BaNdCuO₂(BO₃) (space group P4bm, no. 100) was studied in r²SCAN, where its shear modulus μ equals 63.6 GPa, its modulus of elasticity in tension equals 162 GPa, its Poisson ratio equals 0.27, its ρ_calc equals 6.34 g/cc, its incompressibility K equals 114 GPa and its universal elastic anisotropy (AU) equals 0.48.
Within r²SCAN, Pd₃Bi (space group I4/mmm, no. 139) is found to have a CIE L* of 82, a CIELAB a* of 0.00, a b* coordinate in CIELAB colour space of 3 and a C* of 3.
Within r²SCAN, Ba4Sr3 (space group I4/mmm) is found to have a ρ_calc of 3.07 g/cc.
LuGaTeO6 (space group P312) was studied in r²SCAN, where its convex hull distance ΔE_hull equals 0.0 meV per atom, its crystal binding energy relative to isolated atoms equals 5.16 eV per atom, its ρ_calc equals 7.27 g/cc and its ΔHf (incl. SOC) equals -2.210 eV per atom.
C2H3ClCu2N4S (space group C2/c) was studied in r2SCAN+rVV10, where its mean Bader atomic volume of copper equals 13.7 Å³, its mean Bader atomic volume of carbon equals 9.2 Å³, its mean Bader atomic volume of nitrogen equals 11.6 Å³, its mean Bader atomic volume of hydrogen equals 5.9 Å³, its mean Bader atomic volume of sulfur equals 23.4 Å³ and its mean Bader atomic volume of chlorine equals 28.3 Å³.
Mg₂HfIn₄ (space group Cmmm, no. 65) was studied in r²SCAN, where its mean net atomic charge of Mg from Bader analysis equals 1.46 e, its mean net atomic charge of Hf from Bader analysis equals 0.91 e and its mean net atomic charge of In from Bader analysis equals -0.96 e.
Within r²SCAN, Sr₂Zn₃Ga₄Sn (space group P-4m2, no. 115) is found to have a 4d-projected local density of states at the Fermi level per eV per strontium atom of 0.30, a 3d-projected local density of states at the Fermi level per eV per zinc atom of 0.011, a 4s-projected local density of states at the Fermi level per eV per gallium atom of 0.040, a 4p-projected local density of states at the Fermi level per eV per gallium atom of 0.34, a 5s-projected local density of states at the Fermi level per eV per tin atom of 0.040 and a 5p-projected local density of states at the Fermi level per eV per tin atom of 0.16.
Within r²SCAN, Sr₃Rh₄Sb₄ (space group Immm, no. 71) (remark: metallic, and in good metals electrons carry most of the heat) is found to have a ratio of bulk to shear moduli (K/G) of 2.88, a compressional wave velocity of 3.99 km s⁻¹, a shear wave velocity of 1.94 km s⁻¹, an average sound velocity of 2.18 km s⁻¹, a TD of 224 K and a lower limit of lattice thermal conductivity of 0.52 W/m·K.